CsScO2 in R-3m was studied in DFT-PBEsol, where its reciprocal of the direction-averaged inverse hole effective mass equals 0.972 m_0, its isotropic shear modulus μ (Hill approximation) equals 57.66 GPa, its Young's modulus (Voigt–Reuss–Hill average) equals 145.8 GPa, its C11 equals 222.7 GPa and its C12 equals 68.99 GPa.
FeN₄ in #2 (-2% (001) biaxial strain) was studied in hybrid DFT (HSE06), where its max. atomic spin moment ms equals 0.002 μ_B.
Ti3InGa2 in P4/mmm was studied in rSCAN (remark: doubtful: it includes the strain energy of another functional's geometry), where its ΔHf equals -0.44 eV atom⁻¹.
Within hybrid DFT (HSE06), CdZn3Se3Te in P3m1 is found to have a theoretical smallest direct gap of 0.704 eV.